La₃AlO (P4/mmm, #123) | DFT-r2SCAN | energy of formation -1.3 eV/atom
W3Co (Pm-3n) | r2SCAN+rVV10 | energy of formation 0.2 eV/atom
YAuSi (P-62m) | DFT-HSE06 | energy of formation -0.9 eV/atom
MgIn2P2 (P63/mmc) | r2SCAN+SOC (remark: doubtful: it includes the strain energy of another functional's geometry) | energy of formation -0.4 eV/atom
TiW₃N₄ (P6̄m2, #187) | DFT (LDA) | energy of formation -1.0 eV/atom
ScZrSn (I4mm) | RPA@r2SCAN (remark: doubtful: it includes the strain energy of another functional's geometry) | energy of formation -0.4 eV/atom
Si₂GeSn (Cm, #8) | DFT-PBEsol | energy of formation 0.2 eV/atom
antiferroelectric potassium cyanide | TM | energy of formation -0.3 eV/atom; vs experimental value: KCN (Fm-3m): formation enthalpy = -26.9 kcal/mol (298 K)
Nb₄InC₂Te (P6̄m2, #187) | DFT-HSE06 (remark: doubtful: it includes the strain energy of another functional's geometry) | energy of formation -0.5 eV/atom
Sn₄Te₄SeS (P2/m, #10) | rVV10 | energy of formation -0.3 eV/atom
CaRh₄P₃ (P4/mmm, #123) | r2SCAN+SOC | energy of formation -1.0 eV/atom
In₃AlS₆ (Cm, #8) | r2SCAN+D3(BJ) | energy of formation -0.9 eV/atom
CdHgZn4Se6 (P3m1) | DFT-HSE06 | energy of formation -0.7 eV/atom
SrCaBi2F10 (C2) | DFT-PBEsol | energy of formation -3.0 eV/atom
MoSnS₂Se₂ (P6̄m2, #187) | r2SCAN+D3(BJ) | energy of formation -0.4 eV/atom
Mg₂AuRh (P4/mmm, #123) | optB88-vdW | energy of formation -0.6 eV/atom
CsNa₂Sb (Fm3̄m, #225) | PET-OMat-S (machine-learned potential) | energy of formation -0.4 eV/atom
KLiSe (P4/nmm, #129) | rSCAN | energy of formation -1.4 eV/atom
RuCo₂Ag (P3m1, #156) | PET-OMat-S (machine-learned potential) | energy of formation 0.3 eV/atom
BaSr₂Ca₃As₆ (R32, #155) | DFT (LDA) | energy of formation -1.1 eV/atom
IrSnS (P2₁/c, #14) | DFT-HSE06 | energy of formation -0.6 eV/atom
Ta₂NbMn₃Co₃Ga₃ (Imm2, #44) | DFT-r2SCAN | energy of formation -0.2 eV/atom
K₂NaInI₄ (P2/m, #10) | AM05 (remark: doubtful: it includes the strain energy of another functional's geometry) | energy of formation -1.2 eV/atom
In2Ga3Sb5 (I-4m2) | SevenNet-l3i5 (machine-learned potential) | energy of formation -0.1 eV/atom